First-principles data

At the r2SCAN level, the (210) facet of bismuth rhodium sulfide (BiRhS) [No. 198] (top layer Rh, then Bi2S2) shows an isotropic surface stress f (tensile positive) of 0.4 N/m. At the r2SCAN with HSE06 band edges level, interstitial Ta in M-type LuTaO4 [C2/c] shows a transition level ε(5+/3+) measured from the VBM of 3.19 eV, a transition level ε(5+/3+) measured down from the CBM of 2.53 eV, a transition level ε(3+/2+) measured from the VBM of 3.52 eV, a transition level ε(3+/2+) measured down from the CBM of 2.19 eV, a transition level ε(2+/1+) measured from the VBM of 3.60 eV and a transition level ε(2+/1+) measured down from the CBM of 2.12 eV.